Computed values

Q: What does r2SCAN ΔSCF on HSE06 geometries give for a Si atom (bonded to 1 H at 1.77 Å and 4 C at 1.90 to 1.94 Å; bonded to the added H; 6.5 Å into the 4H-SiC from the interface at the C face (000-1) of 4H-SiC) at interstitial H (charge -1; 7.1 Å into the 4H-SiC from the interface at the C face (000-1) of 4H-SiC) in a stack of nitrided SiO2 on the polar faces of 4H-SiC (remark: atoms' shifts narrowly missed their lab check; one small model of the interface; the frozen core made Si's shifts 12% too large in test molecules)?
A: The core-level Si 2p binding-energy shift (relative to the mean line inside the 4H-SiC without the defect) is -0.51 eV.

Task: estimate the HSE06 (relaxed in HSE06) result for one added water molecule (whole or as two hydroxyls) in amorphous In-Zn oxide (In:Zn = 1:5) (remark: a learned potential made the glass; not checked against measurements, and a related check on crystals missed).
Answer: standard deviation over sites beside voids of the energy as two hydroxyls less that as the whole molecule 0.13 eV

Task: estimate the HSE06-D3(BJ)//r2SCAN+rVV10 result for the reaction C (second layer) + Si (top layer) → C (top layer) + Si (second layer) (direct exchange between the top two layers; the two bonded atoms swap places directly, with no adatom or vacancy to help) on clean strained-Si (001) surface (2×1, −3.0% in-plane strain) (2.22 nm² surface cell) (remark: not checked against measurements; a bare dimer is flat rather than buckled in some state).
Answer: activation barrier 2.89 eV and reverse barrier 2.98 eV

Q: What does RPBE//rev-vdW-DF2 give for SiCl<sub>3</sub>OH adsorbed on the Si-terminated Mo<sub>3</sub>Si(110) surface (remark: the same calculation in rev-vdW-DF2 missed its lab check)?
A: The adsorption energy (negative if bound) is 0.25 eV and the formation energy (against H2O(g), SiH4(g), HCl(g) and H2(g)) is -2.58 eV.

Task: estimate the optB88-vdW//rev-vdW-DF2 result for the reaction Ir(cod)* + O* → Ir* + cyclo[CH(O)CH2CH2CHCHCH2CH2CH]* on Ir(111) (cod: 1,5-cyclooctadiene) (remark: this method puts whole depositions too far uphill).
Answer: reaction energy (each species adsorbed separately) 1.71 eV

Q: What does HSE06-D3//r2SCAN+rVV10 give for MoO<sub>2</sub>Cl<sub>2</sub> on defective single-layer MoS<sub>2</sub> (unsupported), with 1 in 16 S sites of the top S layer vacant (coverage 0.72 per nm², reacted: split into MoOCl2 (on S) and O (on Mo), 1 Mo-O bond opened) (remark: not checked against measurements; other products may be lower)?
A: The reactive adsorption energy from the gas (negative if exothermic) is -1.93 eV.

Task: estimate the optB88-vdW//rev-vdW-DF2 result for the reaction CH3N(CH3)CHC(CH3)(O)O* → CH3N(CH)CH3* + CH3C(O)O* on Cu(111) (remark: the same calculation in rev-vdW-DF2 missed its lab check).
Answer: activation barrier from the adsorbed reactant 0.51 eV

Q: What does GGA-PBEsol give for Ge on Ni's site in Ni [Fm-3m] (remark: the same calculation in RPBE missed its lab check)?
A: The isotropic principal value of the elastic dipole (positive if it expands the crystal) is 3.1 eV.

Q: What does PBE0-D3(BJ) give for the gas-phase reaction IrCp(CO)(NMe3) → IrCp(NMe3) + CO (remark: not checked against measurements; a species has a lower, rearranged form)?
A: The bond dissociation enthalpy at 298 K is 292.9 kJ/mol and the reaction entropy at 298 K and 1 bar is 175 J/(mol K).

Task: estimate the r2SCAN-D4//ωB97X-D3(BJ) result for the formation of TiF<sub>3</sub> and CH<sub>3</sub>F from TiF<sub>4</sub> and CH<sub>3</sub> via gas-phase abstraction (remark: the same calculation in ωB97M-V missed its lab check on activation energies; the saddle lies below the separated products).
Answer: activation enthalpy at 298 K (from separated reactants, doublet path) 96.8 kJ/mol

Q: What does RPBE//r2SCAN+rVV10 give for the reaction O-SiMe3* + Al2Me6 → O-Al2Me5* + SiMe4 (inhibitor's displacement; following O-H* + SiMe3(NMe2) → O-SiMe3* + HNMe2; the grafted Si is bonded to one O of the surface) on hydroxylated α-cristobalite SiO<sub>2</sub>(101) with 4.9 single silanols per nm² (1.63 nm² surface cell) (remark: not checked against measurements)?
A: The adsorption energy before reaction (negative if bound) is 0.42 eV, the reaction energy (from the separated reactants to the separated products) is -0.10 eV, the reaction energy (from the separated reactants to the separated products, at the best site found) is -0.50 eV, the reaction energy (from the separated reactants to the adsorbed products, before desorption) is 0.12 eV and the desorption energy of the gaseous product is -0.23 eV.

Q: What does r2SCAN + transition-state theory with r2SCAN vibrations give for Ru<sub>2</sub>Si [Pnma, #62] (Si-rich by 0.2 at.%) (remark: this method missed its lab check on diffusion in compounds; a lower path may exist)?
A: The Arrhenius activation energy at 300 °C of the net-transport (not tracer) diffusivity of Ru (along c) is 2.31 eV, the log10 of the net-transport (not tracer) diffusivity of Ru in cm²/s at 100 °C (along c) is -35.7, the log10 of the net-transport (not tracer) diffusivity of Ru in cm²/s at 300 °C (along c) is -24.8, the log10 of the net-transport (not tracer) diffusivity of Ru in cm²/s at 400 °C (along c) is -21.8, the prefactor of the net-transport (not tracer) diffusivity of Ru (along c) is 3e-05 cm²/s and the activation volume of the net-transport (not tracer) diffusivity of Ru (along c) is 0.88 atomic volumes.

Q: What does r²SCAN give for N occupying the oxygen site in amorphous 3:2:1 In-Ga-Zn oxide (n-type limit (E<sub>F</sub> at the CBM), chemical potentials set by ½N<sub>2</sub> and ½O<sub>2</sub>, original first shell of the O site: Ga at 1.84 Å, In at 2.08 and 2.11 Å) (remark: a learned potential made the glass; not checked against measurements, and a related check on crystals missed; a single hole may be bound too weakly; one site in one model)?
A: The formation energy (charge 0) is 4.55 eV.

Task: estimate the PW6B95-D3(BJ)//ωB97X-D3(BJ) result for the gas-phase conversion of SiH<sub>2</sub>I<sub>2</sub> to SiH<sub>2</sub>ClI via protonolysis by HCl with release of HI (remark: the same calculation in ωB97M-V missed its lab check on activation energies).
Answer: activation enthalpy at 298 K (from separated reactants, singlet path) 134.8 kJ/mol

Task: estimate the rev-vdW-DF2 result for CHC/RuAl(110), Al/Ru-terminated surface (surface cell area 1.01 nm²) (remark: not checked against measurements; at best metastable in rev-vdW-DF2; a forced packing, past saturation).
Answer: mean formation energy per adsorbate (8.9 per nm², against CH4(g) and H2(g)) 3.20 eV

Task: estimate the r²SCAN result for interstitial In in amorphous Si<sub>2</sub>N<sub>2</sub>O (charge state q = +1, lowest-energy site per supercell, averaged over supercells) (remark: a learned potential made the glass).
Answer: Bader charge of In 0.85 e and net spin moment 0 μB

Task: estimate the r²SCAN result for tetragonal (P42/nmc) HfO2 with Ba on 3.12% of the cation sites and compensating vacancies on 1.56% of the O sites (clamped to the polar phase's (111) plane at +3% biaxial strain, in its own lowest orientation, one quasi-random Hf31BaO63 cell) (remark: the same calculation in r2SCAN+rVV10 missed its lab check; the tetragonal cell is distorted, and is tetragonal only on average).
Answer: mean static permittivity (at fixed strain) 24.7, static permittivity normal to the film (at fixed strain, with its fourfold axis at about 55° to the film's normal) 23.0, lowest principal static permittivity (at fixed strain) 19.0, middle principal static permittivity (at fixed strain) 27.3 and highest principal static permittivity (at fixed strain) 27.9

Task: estimate the scalar-relativistic MP2 result for an isolated pair of neutral He and Cr atoms (lowest electronic state found, relative to the separate atoms) (remark: not checked against measurements; less sure, as one determinant describes the pair poorly).
Answer: interaction energy (0.05 Å apart) 9666.6 eV

Q: What does r2SCAN molecular dynamics give for a primary knock-on carbon atom in C [Fd-3m, #227] (single 39.1 eV recoil along [-1 -0.52 -0.09] in a 184-atom cell at 0 K, 4-fold C coordination, launched 43° from the vector to a bonded neighbour, initial line of flight passing 0.8 Å from the C atom 2.4 Å ahead)?
A: The kinetic energy of the struck atom (at 24.57 fs) is 0.27 eV, the kinetic energy of the struck atom (at 36.2 fs) is 0.51 eV, the kinetic energy of the struck atom (at 54.22 fs) is 0.66 eV, the kinetic energy of the struck atom (at 81.01 fs) is 0.30 eV, the kinetic energy of the struck atom (at 122.18 fs) is 0.51 eV and the kinetic energy of the struck atom (at 180.42 fs) is 0.63 eV.

Task: estimate the LAK on r2SCAN geometries result for F-43m GaAs containing 8.1×10²⁰ cm⁻³ of Cd_Ga defects (3.7% of Ga sites) (periodic dopants in the neutral charge state, lattice vectors of the r2SCAN-relaxed undoped host, spin-orbit effects omitted) (remark: not checked against measurements).
Answer: shift on doping of the lowest level into which the valence band edge splits -0.498 eV, spectral weight of the lowest level into which the valence band edge splits 12 %, shift on doping of the second-lowest level into which the valence band edge splits 0.164 eV and spectral weight of the second-lowest level into which the valence band edge splits 86 %

Task: estimate the r²SCAN result for an Au substitutional on In (Au<sub>In</sub>) in InP (M<sub>tot</sub> = 1 μ_B at q = -1, M<sub>tot</sub> = 0 μ_B at q = -2) (remark: such barriers missed their lab check, and real ones can be far lower).
Answer: classical capture barrier from the configuration-coordinate curves (electron capture at charge -1) 0.10 eV, Marcus capture barrier (electron capture at charge -1) 0.11 eV and Marcus capture barrier (hole capture at charge -2) 0.69 eV

Q: What does HSE give for near-interface regular Zn–O bond, a-SiO<sub>2</sub> on a-InGaZnO<sub>4</sub> (0.6 Å into the amorphous SiO2 from interface 1, total charge 0, reaction: among the atoms of Zn-O + NH3, a step that breaks In-O, In-O, Zn-O, Zn-O, Zn-O, Si-N and N-H and forms In-O, Zn-N, Zn-O, Zn-N and O-H) (remark: one path at one site in one model; a more direct path may be much lower; may include a change elsewhere in the stack; not checked against measurements)?
A: The energy of the transition state relative to the neutral site alone and NH3 in the gas is 3.73 eV.

Q: What does ωB97M-V/SMD//B3LYP-D4 give for the first intermediate in the aqueous cleavage of the Si-Si bond of Si(GeH3)2(OH)-SiH3 (a cluster model of SiGe) by HF2⁻ (3 further explicit waters, etchant at 1 mol/L, associative path; at this point: adduct)?
A: The Si-Si Wiberg bond order (bond to the leaving group) is 0.95, the intrinsic atomic orbital charge on the central Si is 0.68 e, the intrinsic atomic orbital charge on the leaving Si is 0.36 e and the Si-F Wiberg bond order (new bond) is 0.38.

Task: estimate the r²SCAN result for Li in an interstitial position (Li<sub>i</sub>) in zircon-type ZrSiO<sub>4</sub>.
Answer: Bader charge of the Li atom (defect charge +1) 0.87 e

Task: estimate the r²SCAN result for hcp Ru(0001) after random deposition of 4.0 O atoms per nm² and a subsequent anneal (average of 2 samples, 101 Å² surface supercell) (remark: not checked against measurements; the samples are probably one ordered structure).
Answer: fraction of reflected electrons that keep their in-plane wavevector 0.31 and fraction of electrons reflected into another band 0.52

Q: What does r2SCAN on r2SCAN+rVV10 geometries give for intact adsorbed BuSH on O(2×1)/Mo(110) with threefold-hollow adsorption at θ_O = 0.5 (θ = 0.89 nm⁻²) (remark: at best metastable, as a reacted form is lower)?
A: The work function with the adsorbate is 4.08 eV.

Q: What does rev-vdW-DF2 give for the decomposition SiCl<sub>2</sub>I<sub>2</sub>* → SiClI<sub>2</sub>* + Cl* over Ni-terminated δ-Ni<sub>2</sub>Si(100), indexed with b < a < c (remark: the saddle is mainly another motion than the bond's breaking)?
A: The Si-Cl distance in the transition state (breaking bond) is 2.13 Å, the magnitude of the transition state's imaginary frequency (rigid slab) is 72 cm-1, the net Bader charge on the adsorbate in the transition state is -0.10 e and the zero-point correction to the forward barrier is -0.02 eV.

Task: estimate the r2SCAN on r2SCAN+rVV10 geometries result for the reaction Si-H + HBr → Si-Br + H2 of one molecule with one Si-H bond in amorphous Si<sub>44</sub>N<sub>62</sub>H<sub>26</sub> (a model of SiN:H at 20 at.% H concentration) (one site selected as typical, initial bond length 1.48 Å, attacked Si linked to 2 H and 2 N, leaving-group H to 1 Si) (remark: not checked against measurements; the glass is a bond-switching model).
Answer: energy of the molecule beside the bond before it reacts (relative to the free gas and the empty glass) 2.15 eV

Task: estimate the r2SCAN+rVV10 result for single W atom on suspended single-layer 1H-MoTe<sub>2</sub> with one V_Te in the top face (at the highest point of the minimum-energy path through the sheet).
Answer: height above the sheet's mid-plane -2.91 Å, Bader charge of W 0.42 e, Hirshfeld moment of W 3.20 μB, net spin moment 4 μB, shortest W-Te distance 2.63 Å and shortest W-Mo distance 2.78 Å

Task: estimate the HSE result for a Ni substitutional on Ga (Ni<sub>Ga</sub>) in GaAs.
Answer: distance from the Ni atom to its nearest neighbour, As (charge 0) 2.35 Å, displacement of the Ni atom from the lattice site (charge 0) 0.10 Å, distance from the Ni atom to its nearest neighbour, As (charge -1) 2.37 Å, displacement of the Ni atom from the lattice site (charge -1) 0.10 Å, distance from the Ni atom to its nearest neighbour, As (charge -2) 2.33 Å and displacement of the Ni atom from the lattice site (charge -2) 0.03 Å

Q: What does a collision-limit estimate on ωB97M-V//PBE0-D3(BJ) give for the gas-phase reaction AlBr3(OH2) → AlBr3 + H2O (remark: not checked against measurements)?
A: The log10 of an upper bound on the high-pressure rate constant in s⁻¹ (200 °C) is 5.0, the log10 of an upper bound on the high-pressure rate constant in s⁻¹ (300 °C) is 7.0 and the log10 of an upper bound on the high-pressure rate constant in s⁻¹ (400 °C) is 8.4.

Q: What does HISS give for Ru in an interstitial position (Ru<sub>i</sub>) in sapphire (Al<sub>2</sub>O<sub>3</sub>) (M<sub>tot</sub> = 1 μ_B at q = +1, M<sub>tot</sub> = 2 μ_B at q = 0) (remark: the spin is unsure; such values missed their lab check)?
A: The vertical emission energy if radiative (electron capture at charge +1) is 0.71 eV, the vertical photoionization energy (electron release from charge 0) is 4.12 eV, the vertical emission energy if radiative (hole capture at charge 0) is 5.33 eV and the vertical photoionization energy (hole release from charge +1) is 8.74 eV.